DFT results

| Formula | Space group | Theory | Remark | Formation energy from the elements [eV atom⁻¹] |
|---|---|---|---|---|
| LiAu2As2 | I4/mmm | DFT (PBE) | - | -0.1 |
| AuGaSb2Se5 | No. 156 | PW91 | doubtful: it includes the strain energy of another functional's geometry | -0.2 |
| MoSe6Te2W3 | No. 25 | DFT-LDA | doubtful: it includes the strain energy of another functional's geometry | -0.5 |
| ScVSiGe | Pmc21 | DFT (PBE) | doubtful: it includes the strain energy of another functional's geometry | -0.4 |
| FeTe4Ti | No. 10 | DFT (PBEsol) | not the ground state | -0.4 |
| Bi3GeSbTe7 | No. 156 | r2SCAN+rVV10 | - | -0.2 |
| TiCrN | P3m1 | DFT (PBEsol) | - | -1.0 |
| GaInPSb | No. 6 | PET-OMat-S (machine-learned potential) | - | -0.2 |